Computed values

When Mo(CO)6 adsorbed on Si-terminated tetragonal MoSi2(112) precovered with 3.6 N(CH3)2 per nm² (1.65 nm² cell) is calculated with rev-vdW-DF2, the net Bader charge on the adsorbate is -0.05 e, the work function change on adsorption is 0.04 eV and the highest harmonic wavenumber of the adsorbate is 2097 cm-1. We ran optB88-vdW//rev-vdW-DF2 on the reaction Ru(Me-amd)2(CO)2* → Ru(CH3NC(CH3)NCH2)(Me-amd)(CO)2* + H* on Al-terminated RuAl(100) precovered with 1.9 Me-amd per nm² (1.61 nm² cell, Me-amd: N,N'-dimethylacetamidinate) (remark: the same calculation in rev-vdW-DF2 missed its lab check on clean surfaces' barriers) and found that its activation barrier from the adsorbed reactant is 1.43 eV.